Computed values

Formula; Case; Functional; Softest optical mode frequency at q = 0 (negative if unstable) [cm-1]
PbSe; atomically thin sheet, biaxial in-plane strain ε = +2.4%; optB88-vdW; -44.72